Simulation summary

HSE06 gives a Sc dopant on a Hf site neighboring a Mg dopant on a Hf site (Sc_{Hf}–Mg_{Hf}) in ferroelectric orthorhombic hafnium(IV) oxide (charge 0, spin 1/2, about C1 symmetry, nucleus: Hf with 7 O at 2.07 to 2.23 Å, 2.12 Å from the atom with the most spin) (remark: a lower, rearranged state exists; the electron may be partly the host's own; the isotropic part lacks core polarization) a principal component of A(¹⁷⁷Hf) with the smallest absolute value of -19.1 MHz, a ¹⁷⁷Hf A-tensor eigenvalue of intermediate magnitude of -19.4 MHz and a principal component of A(¹⁷⁷Hf) with the largest absolute value of -21.4 MHz.